## Pd6Ga2B (Fm-3m)
PBEsol results
density ρ: 10.47 g/cm3
E_hull (compound itself excluded from the hull): 58 meV per atom
density of states at the Fermi level: 0.41 per eV per atom

## Co3As (Cmcm)
r2SCAN results
density ρ: 9.06 g/cm3
E_hull (compound itself excluded from the hull): 248 meV per atom
cohesion energy: 4.12 eV per atom
density of states at the Fermi level: 0.71 per eV per atom

## thortveitite (scandium disilicate)
r2SCAN results
density ρ: 3.39 g/cm3
cohesion energy: 6.83 eV per atom
experiment: density 3.3 g/cm³ (thortveitite)

## Zn2OSe (I-42d)
r2SCAN results
density ρ: 5.71 g/cm3
E_hull (compound itself excluded from the hull): 102 meV per atom
cohesion energy: 3.22 eV per atom

## Ta21Se5S4 (P4)
r2SCAN+rVV10 results
density ρ: 13.42 g/cm3
E_hull (compound itself excluded from the hull): 85 meV per atom
cohesion energy: 7.19 eV per atom
density of states at the Fermi level: 0.44 per eV per atom

## BaSiP2 (I4/mcm)
r2SCAN+rVV10 results
density ρ: 4.06 g/cm3
cohesion energy: 4.31 eV per atom

## CoMoGeAs (P2_1/m)
r2SCAN results
density ρ: 8.54 g/cm3
E_hull (compound itself excluded from the hull): 85 meV per atom
cohesion energy: 4.40 eV per atom
density of states at the Fermi level: 0.43 per eV per atom

## Si2Se3S (Cm)
r2SCAN+rVV10 results
density ρ: 3.31 g/cm3
E_hull (compound itself excluded from the hull): 17 meV per atom
cohesion energy: 4.01 eV per atom

## Ba2SrO4 (P4/nmm)
r2SCAN results
density ρ: 5.54 g/cm3
E_hull (compound itself excluded from the hull): 36 meV per atom
cohesion energy: 4.96 eV per atom

## Th2AlGeTe2 (Immm)
r2SCAN results
density ρ: 8.20 g/cm3
cohesion energy: 4.98 eV per atom
density of states at the Fermi level: 0.41 per eV per atom

## GaY5Te4 (P-1)
r2SCAN+rVV10 results
density ρ: 5.97 g/cm3
E_hull (compound itself excluded from the hull): -6 meV per atom
cohesion energy: 4.95 eV per atom
density of states at the Fermi level: 0.37 per eV per atom

## Hf4AuTe8 (P3m1)
r2SCAN results
density ρ: 7.90 g/cm3
cohesion energy: 4.44 eV per atom
density of states at the Fermi level: 0.263 per eV per atom

## Bi2Sc3Br2 (R-3m)
r2SCAN+D4 results
density ρ: 6.13 g/cm3
E_hull (compound itself excluded from the hull): 41 meV per atom
density of states at the Fermi level: 0.38 per eV per atom

## BiY2N (Cmcm)
r2SCAN results
density ρ: 6.86 g/cm3
cohesion energy: 5.22 eV per atom
density of states at the Fermi level: 0.108 per eV per atom

## Co2Ni2Pt5 (I4/mmm)
r2SCAN results
density ρ: 16.58 g/cm3
E_hull (compound itself excluded from the hull): 5 meV per atom
cohesion energy: 5.38 eV per atom
density of states at the Fermi level: 0.90 per eV per atom

## Ti2Ge2N (R-3m)
r2SCAN results
density ρ: 6.07 g/cm3
cohesion energy: 5.32 eV per atom
density of states at the Fermi level: 0.559 per eV per atom